Within r2SCAN+rVV10, P6/mmm YGa2(10-11) on Fddd TiGe2(111) is found to have an ideal work of separation (W_sep) of 1.87 J m⁻², a shortest interfacial contact distance of 2.37 angstrom and a work function of YGa2 minus that of TiGe2 of -0.32 eV.
NiAl(110) [Pm-3m] with a HfO2(100) [P42/nmc] (distorted by relaxation) overlayer was studied in r2SCAN+rVV10 (remark: an idealized interface; this method failed its lab check), where its clamped-ion inverse interface capacitance equals 0.5 m²/F and its added EOT (electronic response only) equals 0.2 angstrom.
PdF4(100) [Fdd2] with a NdBO3(011) [Pnma] overlayer was studied in r2SCAN+rVV10, where its ideal work of separation (W_sep) equals 1.26 J m⁻², its shortest interfacial contact distance equals 2.40 angstrom and its interface dipole equals -5.51 eV.
Within r2SCAN+rVV10, Ca4P2O(001) [I4/mmm] with a MgSe2(100) [Pa-3] overlayer is found to have an ideal work of separation (W_sep) of 0.98 J m⁻², a shortest interfacial contact distance of 2.29 angstrom and an interface dipole of 1.08 eV.
the Sc5Si3–Si(110) interface, with Te segregation was studied in r²SCAN, where its interface energy equals 0.64 J m⁻².
the junction between β-Al1.25In0.5Ga0.25O3 and β-(AlxGa1−x)2O3 (x = 0.125) on β-Ga2O3(−201) was studied in a dielectric-dependent hybrid + SOC (remark: this method failed a lab check: barrier for holes), where its VBM of β-Al1.25In0.5Ga0.25O3 relative to β-Al0.25Ga1.75O3 equals 0.120 eV.
P6/mmm TaB2(10-12) on Fm-3m SrTe(100) was studied in r2SCAN+rVV10 with HSE06 band edges (remark: this method failed a lab check: a barrier's change between two metals on one substrate), where its Ec − EF at the interface equals 0.59 eV and its EF − Ev at the interface equals 1.61 eV.
Within r2SCAN with HSE06 band edges, the RuGa–AlN(000-1) interface (remark: this method failed its lab check) is found to have an Ec − EF at the interface of 3.09 eV and an EF − Ev at the interface of 2.51 eV.
Within r²SCAN, Ca3Sr on an a-HfO2 substrate (remark: a learned potential made the glass; this method failed a lab check: effective work function on HfO₂) is found to have an effective work function of the metal on the dielectric of 3.291 eV.
Within r2SCAN+rVV10, Immm Ti3B4(001) on Pnma Ca2Ge(100) (remark: this method failed a lab check: work of separation) is found to have an ideal work of separation (W_sep) of 1.57 J m⁻².
P63/mmc GaSe(0001) on Pnma InSbS3(001) was studied in r2SCAN+rVV10, where its ideal work of separation (W_sep) equals 0.20 J m⁻², its shortest interfacial contact distance equals 3.37 angstrom and its interface dipole equals -0.08 eV.
VCoSi on AlAs(001) was studied in r2SCAN with HSE06 band edges (remark: this method failed its lab check), where its Ec − EF at the interface equals 1.07 eV and its EF − Ev at the interface equals 0.92 eV.